Na3InO2F2 [R-3m], temperature: 300
functional: Boltzmann equation in PET-OMAD (on a structure that the potential relaxed and DFT didn't)
free path beyond which half of the heat is carried at 300 K by the Boltzmann equation in a learned potential: 10.5 nm